1. intermetallic Cu$_{3}$Co [Fm$\bar{3}$m]: PBE (remark: not the ground state) D(E) averaged from about 0.2 eV below to about 0.2 eV above E$_{F}$ 1.438 states/eV per atom, Fermi velocity averaged over the Fermi surface 1.860 10⁵ m/s, spin polarisation of the electronic states near the Fermi level -76.12 %, C11 141.7 GPa, C12 142.3 GPa, C44 104.1 GPa
2. TlCsI2 [P-3m1, #164]: PBEsol Debye characteristic temperature from elastic data 89.84 K
3. InGaS2 [P-3m1]: PBE+D3(BJ) average electron effective mass 0.17 m_0
4. TaNb3N4 [C2], +2.25% shear strain between [100] and [001]: GW (G0W0@PBE) calculated bandgap energy 0.65 eV